Simulation summary

wurtzite ZnO(10-10) fluorinated to 11.9 F/nm², surface Zn atom (bonded to O and 2 F, and to F of the adsorbate; 0.8 Å below the adsorbate-free surface's top heavy atom) beside reacted F2 (split into 2 × F (on Zn)), at a coverage of 0.75/nm² | r²SCAN ΔSCF on r²SCAN+rVV10 geometries (remark: its lab check passed, but had no case like this; the surface is metastable, as it has a lower form; its calibration, in a metal, may not carry over; other products may be lower) | core-level Zn 2p3/2 binding energy (from the vacuum level of the adsorbate-free surface, calibrated to one measured line): 1028.34 eV
(SH + H)/Ge(100)-(2×1) (one pair per dimer, all SH on one side of the row), Zn atom (in C2H5Zn; bonded to C, and to 2 S of the surface) of the adsorbed product of the step S-H* + ZnEt2 → S-ZnEt* + C2H6, at a coverage of 0.78/nm² | PBEsol ΔSCF on r²SCAN+rVV10 geometries (remark: its lab check passed, but had no case like this; its calibration, in a metal, may not carry over; the product may have lower forms) | core-level Zn 2p3/2 binding energy (from the vacuum level of the adsorbate-free surface, calibrated to one measured line): 1026.80 eV